HSE06 run on zinc-blende SiGe (F-43m), B on Ge's site next to a vacancy of Si, an ordered alloy, charge -1, spin 1, about C3v symmetry, nucleus: Si with 4 Ge at 2.40 to 2.42 Å, 2.42 Å from the atom with the most spin, mean of 3 alike (remark: the ground state is unsure) finished: ∫(ρ↑ − ρ↓) dV over the atom's Voronoi cell = 0.029 electrons, s-projected spin magnetization within the atom's PAW sphere = 0.001 electrons, PAW-sphere p spin population of the atom = 0.005 electrons, atomic d spin population ρ_d (PAW sphere) = 0.002 electrons
ωB97M-V//r²SCAN+rVV10 run on β-ZrF4(100) surface, reaction Zr* + 4 F* → Zr vacancy + ZrF4(g) at a top Zr atom (originally bonded to 6 F), 1.54 nm² cell (remark: not checked against measurements) finished: etch product desorption energy = 3.49 eV
ωB97M-V//ωB97X-D3(BJ) run on gaseous HfCl(NEt2), name: chloro(diethylamido)hafnium (remark: not checked against measurements; the spin-orbit correction may lower a closed shell slightly too much) finished: adiabatic electron affinity EA_ad = 0.50 eV
PBE0-D3(BJ)//ωB97X-D3(BJ) run on gas-phase electron-impact dissociative ionization e + MoCl(CO)3 → MoCl(CO)2⁺ + CO + 2e (remark: not checked against measurements; a ground state's spin is unsure) finished: thermochemical onset at 0 K = 9.91 eV
ωB97M-V/SMD//B3LYP-D4 run on the aqueous cleavage of the Si-O bond of Si(CH3)3-OSi(OH)3 (a cluster model of a silylated oxide or low-k film) by OH⁻ with N(CH3)4⁺, 3 further explicit waters, etchant at 1 mol/L, its parts already together, associative path (remark: this method missed its lab check) finished: ΔG‡ at 25 °C (maximum rise in G from the reactants or any prior minimum) = 84.1 kJ mol⁻¹, per-bond log10 TST rate (rate in s⁻¹) for 1 M preassociated etchant at T = 25 °C = -1.9
LDA run on a 5-layer stack of BN in Ab Ca Ac Ca Ac stacking, sites lettered from the bottom, anions in capitals (remark: not checked against measurements) finished: in-plane lattice constant held at the single-layer value = 2.489 Å, Δφ (electrostatic potential in vacuum, above minus below) = -151.0 mV, vertical electric polarisation P_2D (upwards taken as positive) = -1.337 pC/m
PBEsol + Boltzmann transport run on AlB2-type TaB2 (P6/mmm) (remark: the same calculation in r2SCAN missed its lab check) finished: phonon-limited electrical resistivity along a at 673 K = 25.0 μΩ-cm, phonon-limited electrical resistivity along c at 673 K = 24.1 μΩ-cm, direction-averaged phonon-limited resistivity at 673 K = 24.7 μΩ-cm
HISS run on β-Ga2O3, point defect Ni_Ga, on the Ga site with 6 O neighbours at a mean 2.00 Å, net spin 1 μB at charge 0 and 2 μB at charge -1 (remark: a lower electronic state was found; the host also self-traps holes; from an extrapolated curve; such barriers missed their lab check, and real ones can be far lower) finished: classical hole capture barrier at charge -1 from the configuration coordinate diagram = 0.16 eV
B2GP-PLYP-D3(BJ)//ωB97X-D3(BJ) run on gaseous GeI, name: iodogermylidyne radical (remark: not checked against measurements) finished: VIE = 7.19 eV, IE_ad = 7.14 eV, adiabatic electron affinity EA_ad = 1.44 eV
r²SCAN-D4//ωB97X-D3(BJ) run on gaseous Zr(OEt), name: ethoxozirconium (remark: not checked against measurements) finished: VIE = 5.71 eV, IE_ad = 5.67 eV, VEA = 0.40 eV, adiabatic electron affinity EA_ad = 0.51 eV, vertical detachment energy (VDE) of the anion = 0.60 eV
r²SCAN+rVV10 run on m-ZrO2 (011) slab in vacuum (P21/c, 7 cation layers), bare (remark: not checked against measurements) finished: interlayer spacing between cation layers 1 and 2 (numbered from the surface with the higher vacuum level) = 2.043 Å, interlayer spacing between cation layers 2 and 3 (numbered from the surface with the higher vacuum level) = 1.570 Å, interlayer spacing between cation layers 3 and 4 (numbered from the surface with the higher vacuum level) = 2.159 Å, interlayer spacing between cation layers 4 and 5 (numbered from the surface with the higher vacuum level) = 1.515 Å, interlayer spacing between cation layers 5 and 6 (numbered from the surface with the higher vacuum level) = 2.271 Å, interlayer spacing between cation layers 6 and 7 (numbered from the surface with the higher vacuum level) = 1.289 Å
r²SCAN ΔSCF on r²SCAN+rVV10 geometries run on α-cristobalite SiO2(101) with 4.9 single silanols per nm², F atom (bonded to Al) of intact adsorbed AlF3, coverage 0.61 per nm² (remark: its lab check passed, but had no case like this) finished: BE(F 1s) relative to E_vac of the surface prior to adsorption (single-line experimental calibration) = 691.10 eV
PBE0-D3(BJ)/SMD//B3LYP-D4 with no outer waters run on aqueous-phase ligand substitution step [MoO4]²⁻ + C6H8O7 ⇄ [MoO2(C6H5O7)(OH)]²⁻ + H2O, ligand, in any protonation state: citrate (remark: not checked against measurements, and ωB97M-V/SMD's mean absolute error on binding constants is 8.1 log units) finished: log K value for the reaction at 25 °C = 14.2
r²SCAN+rVV10 run on a (001) superlattice of rock-salt SrO and BaO, 2 and 2 cation planes in turn, stress-free, space group P4/nmm (remark: not checked against measurements) finished: effective coordination number of Ba = 5.8, maximum atomic displacement of Ba relative to its ideal position = 0.08 Å, maximum atomic displacement of O relative to its ideal position = 0.19 Å
LAK on r²SCAN geometries run on amorphous InGaZnO4, O atom (of a hydroxyl; neighbours Ga at 1.97 Å (which has 5 O), In at 2.15 Å (6 O); H at 0.975 Å; 0.98 Å from the defect) at interstitial H (charge -1; as a hydroxyl; nearest metals Zn at 2.2 Å, Zn at 2.3 Å, Ga at 2.4 Å, In at 2.7 Å and In at 3.0 Å) (remark: such values missed their lab check; a learned potential made the glass; it may ionize in a larger cell; metals trap two of the electrons, and in HSE06 such forms are almost never as stable as charge +1; includes a lasting rearrangement of the glass; the sign means little, as η is near 1) finished: ¹⁷O quadrupole coupling constant (C_Q) = 5.52 MHz, asymmetry parameter η of the electric field gradient tensor = 0.99
RPBE//r²SCAN+rVV10 run on hydroxylated α-Al2O3(0001), with 15.3 bridging OH per nm², reaction O-H* + AlCl3 → O-AlCl2* + HCl (first ligand exchange), 1.37 nm² cell (remark: not checked against measurements) finished: reactant adsorption energy (negative if bound) = -1.38 eV, reaction energy ΔE, separated reactants → separated products = -0.73 eV, reaction energy at the most stable site found, from separated reactants to separated products = -0.88 eV, pre-desorption reaction energy, from separated reactants to adsorbed products = -0.94 eV, product desorption energy = 0.21 eV
ωB97M-V/C-PCM//B3LYP-D4 run on aqueous-phase oxidative attack of H2O2 on the Ge–Ge bond of a GeH(OH)2-GeH3 cluster representing germanium, 3 further explicit waters, etchant at 1 mol/L, multistep oxidation (remark: this method missed its lab check) finished: Gibbs free energy of association of the separated reactants into the reactant complex at 25 °C = 17.2 kJ mol⁻¹, Gibbs free energy of the intermediate (adduct) relative to the separated reactants at 25 °C = 87.4 kJ mol⁻¹, Gibbs free energy of TS2 (Ge–O bond formation, Ge–Ge and O–O bond cleavage) relative to the separated reactants at 25 °C = 130.5 kJ mol⁻¹, product-complex free energy at 25 °C, referenced to the free reactants = -363.4 kJ mol⁻¹
RPBE ΔSCF on r²SCAN+rVV10 geometries run on adsorbate-free W(110), C atom (bonded to 2 H, C and S) of intact adsorbed EtSH, coverage 0.88 per nm² (remark: its lab check passed, but had no case like this; at best metastable, as a reacted form is lower) finished: Fermi-referenced C 1s XPS binding energy calibrated to a single measured peak = 285.07 eV
r²SCAN run on the Σ25 (430)[001] symmetric tilt grain boundary in CsCl-type NiAl (remark: may depend on the cell's size) finished: radius of the largest interstitial hole, to the nearest nucleus = 2.12 Å
HISS run on monoclinic HfO2, point defect Au_i, net spin 1 μB at charge +2 and 0 μB at charge +1 (remark: one charge is never the lowest (negative U); such values missed their lab check) finished: vertical photoluminescence energy for electron capture at charge +2 = 1.98 eV, E_abs for electron photoemission to the conduction band from q = +1 (vertical) = 5.82 eV
r²SCAN run on amorphous In-Zn oxide (In:Zn = 2:1), O atom (bonded to 2 In and 1 Zn; 2.94 Å from the defect) at interstitial H (charge +1; as a hydroxyl; nearest metals In at 2.4 Å, In at 2.7 Å, In at 2.8 Å, In at 2.9 Å and In at 3.3 Å) (remark: not checked against measurements; a learned potential made the glass; without the cell's charged background, about 0.2 eV higher per unit of positive charge; with the core hole its sign may differ) finished: initial-state O 1s core-level binding energy shift relative to the O average in the defect-free film = -0.35 eV, initial-state O 1s core-level binding energy shift relative to the same atom in the defect-free structure = 0.12 eV
r²SCAN + SOC + Boltzmann transport with a constant mean free path run on orthorhombic Ca2InN (Cmcm, #63), r2SCAN structure, axes a < c < b (remark: the same calculation in r2SCAN missed its lab check; so anisotropic that a polycrystal's value can lie far from the mean; numerically unsure, as it hardly conducts in one direction) finished: Hall carrier concentration n_H at 295 K (from the magnitude of the mean R_H) = 0.531 ×10²² cm⁻³
r²SCAN+rVV10 run on OH/H-terminated Si(100)-(2×1) (one of each per dimer, all OH on the same side of the dimer row), gain peak (mostly the umbrella of CH3 bonded to C) in the infrared difference spectrum (after less before, reacting groups only, field normal to the surface, 20 cm-1 line width) of the step O-H* + Hf(NEtMe)4 → O-Hf(NEtMe)3* + HNEtMe, 1.2 nm² cell (remark: not checked against measurements; this method's intensities are noisy on Si and Ge, and weak ones by twofold or more; the product may have lower forms) finished: height-matched single-line IR intensity gained per simulation cell = 5.5 km/mol
r²SCAN+rVV10//rev-vdW-DF2 run on the reaction Al(C2H5)(Cp)* → Al(Cp)* + C2H5* on Al/Sc-terminated Al3Sc(111) (remark: the same calculation in rev-vdW-DF2 missed its lab check) finished: E_TS − E_IS, with the adsorbed reactant as initial state = 0.56 eV
PBEsol run on Sc-substituted wurtzite AlN (33.3% of all cation sites) with substitution limited to every second c-plane cation layer, stress-free, Al32Sc16N48 cell (remark: the same calculation in r2SCAN+rVV10 missed its lab check) finished: high-frequency dielectric constant perpendicular to the c axis = 5.48, high-frequency relative permittivity ε_∞ along c = 5.60
r²SCAN + a Boltzmann-Landauer line model run on polycrystalline fluorite CoSi2 interconnect line with a 1 nm nonconducting liner, trench twice as deep as wide, 295 K, diffuse walls, grains as long as the conductor is wide (remark: not checked against measurements; some of the line model's inputs missed their lab checks; the grain boundaries' resistance may not be converged; a grain boundary is taken without spin, though a magnetic state lies lower; the grain boundaries' resistance may depend on the cell) finished: per-length wire resistance in a 8 nm wide trench = 6480 Ω/μm, per-length wire resistance in a 10 nm wide trench = 3030 Ω/μm, per-length wire resistance in a 15 nm wide trench = 841 Ω/μm, per-length wire resistance in a 20 nm wide trench = 360 Ω/μm, per-length wire resistance in a 50 nm wide trench = 31.3 Ω/μm, per-length wire resistance in a 12 nm wide trench = 1680 Ω/μm
scalar-relativistic MP2 run on Ba–Os pair (neutral atoms, isolated), lowest electronic state found, relative to the separate atoms (remark: not checked against measurements; lacks spin-orbit coupling, which matters here) finished: E_int at R = 1.2 Å = 128.6 eV, E_int at R = 1.3 Å = 79.90 eV, E_int at R = 1.4 Å = 48.90 eV, E_int at R = 1.5 Å = 29.02 eV, E_int at R = 1.6 Å = 16.24 eV, E_int at R = 2.2 Å = -1.966 eV
r²SCAN run on amorphous oxide with a metal composition of In:Ga:Zn = 4:1:1, O atom (bonded to 2 In, 1 Ga and 1 Zn; to 3 In and 1 Zn without the defect; 1.82 Å from the defect) at an O vacancy (charge +2; the missing O was bonded to 3 In and 1 Ga; nearest metals Ga at 2.1 Å, In at 2.5 Å, In at 2.5 Å, In at 2.6 Å and Zn at 2.8 Å) (remark: such values missed their lab check; a learned potential made the glass) finished: ¹⁷O quadrupole coupling constant (C_Q) = -2.00 MHz, asymmetry parameter η of the electric field gradient tensor = 0.89
scalar-relativistic LDA run on B–Fe pair (neutral atoms, isolated), lowest electronic state found, spin-unrestricted (remark: unlike r2SCAN's) finished: net number of unpaired electrons at 1.4 Å = 1
r²SCAN run on amorphous oxide with a metal composition of In:Ga:Zn = 4:2:3, O atom (bonded to 3 In and 1 Zn; 2.24 Å from the defect) at interstitial H (charge +1; as a hydroxyl; nearest metals Zn at 2.3 Å, Zn at 2.4 Å, Zn at 2.4 Å, In at 2.5 Å and Ga at 3.0 Å) (remark: such values missed their lab check; a learned potential made the glass) finished: ¹⁷O quadrupole coupling constant (C_Q) = 2.03 MHz, asymmetry parameter η of the electric field gradient tensor = 0.53
rev-vdW-DF2 run on reaction HCOOH* → HCO* + OH* on Ru(0001) precovered with 1.3 PhEt per nm², 1.59 nm² cell, PhEt: ethylbenzene (remark: this method missed its lab check on clean surfaces' barriers; any barrier to entering the layer is left out) finished: apparent activation energy relative to the gas-phase reactant = -0.55 eV
rev-vdW-DF2 run on MoCp(CO)2(NO) adsorbed on Mo(111) (remark: this method missed its lab check) finished: adsorption energy E_ads (negative = bound) = -5.49 eV, energy of formation from Mo(s), CH4(g), H2O(g), NH3(g) and H2(g) = 6.29 eV